Q: What does PET-OMat-S (machine-learned potential) give for tetragonal hafnium ruthenium vanadium nitride HfRuVN3 [I4mm]?
A: The volume is 10.4 Å³ per atom.

Q: What does PBEsol give for cubic manganese iron indium oxide MnFeIn4O8 [F-43m] ((001) in-plane biaxial strain of +1%) (remark: not the ground state)?
A: The volume is 13.1 Å³ per atom.

Q: What does PBEsol give for rhombohedral ordered Ge0.4Sn0.6 [R-3m]?
A: The volume is 30.1 Å³ per atom.

Q: What does MACE-MPA-0 (machine-learned potential) give for Sc2TaVO8 [I-4] (-2% biaxial strain in the (001) plane)?
A: The volume is 10.9 Å³ per atom.